Simulation summary

- amorphous InGaZnO4 of low density (5.53 g/cm³), In atom (with a share of the trapped electrons; neighbours O at 2.09, 2.12, 2.14 and 2.23 Å; nearest metal In at 2.77 Å; 5.63 Å from the defect) at interstitial H (charge -1; as a hydroxyl; nearest metals Zn at 2.4 Å, Zn at 2.4 Å, Ga at 2.5 Å, In at 2.9 Å and Ga at 2.9 Å): r2SCAN (remark: not checked against measurements; a learned potential made the glass; metals trap two of the electrons, and in HSE06 such forms are almost never as stable as charge +1; includes a lasting rearrangement of the glass; without the cell's charged background, about 0.2 eV higher per unit of positive charge; with the core hole its sign may differ) initial-state chemical shift of the In 1s binding energy from its mean in the defect-free film 0.23 eV, initial-state contribution to the In 1s binding energy shift, referenced to the same atom with no defect present 0.30 eV